Simulation summary

rev-vdW-DF2 run on MgSnSi₂O₆ [R3], ordered, space group R3, 100% unlike pairs finished: volume = 13.1 Å³/atom
DFT-PBEsol run on MnCoIn [I4mm] finished: volume = 14.5 Å³/atom